First-principles data

We ran r2SCAN+rVV10 on Ba4InBi8 (Pmm2) and found that its avg. Bader charge (Ba) is 1.23 e, its avg. Bader charge (In) is -0.05 e and its avg. Bader charge (Bi) is -0.61 e. We ran DFT-r2SCAN on Ba3Pd2Zn9 (Immm) and found that its avg. Bader charge (Ba) is 1.18 e, its avg. Bader charge (Pd) is -0.71 e and its avg. Bader charge (Zn) is -0.24 e. When Pd2Cu5Ag2 (C2/m) is calculated with DFT-r2SCAN, the avg. Bader charge (Pd) is -0.31 e, the avg. Bader charge (Cu) is 0.14 e and the avg. Bader charge (Ag) is -0.04 e. When trigonal Rb₃Na₂ScF₉ (#164) is calculated with DFT-r2SCAN, the avg. Bader charge (Rb) is 0.91 e, the avg. Bader charge (Na) is 0.90 e, the avg. Bader charge (Sc) is 2.22 e and the avg. Bader charge (F) is -0.75 e. When rhombohedral SrGa₃(BO₃)₄ (#155) is calculated with DFT-r2SCAN, the avg. Bader charge (Sr) is 1.66 e, the avg. Bader charge (Ga) is 2.09 e, the avg. Bader charge (B) is 2.43 e and the avg. Bader charge (O) is -1.47 e. We ran DFT-r2SCAN on orthorhombic Y₃ScIn₂ (#65) and found that its avg. Bader charge (Y) is 1.24 e, its avg. Bader charge (Sc) is 0.50 e and its avg. Bader charge (In) is -2.10 e. When tetragonal LaScAg (#129) is calculated with DFT-r2SCAN, the avg. Bader charge (La) is 1.03 e, the avg. Bader charge (Sc) is 1.36 e and the avg. Bader charge (Ag) is -2.39 e. We ran DFT-r2SCAN on rhombohedral AlMo₄S₈ (#160) and found that its avg. Bader charge (Al) is 2.33 e, its avg. Bader charge (Mo) is 1.28 e and its avg. Bader charge (S) is -0.93 e.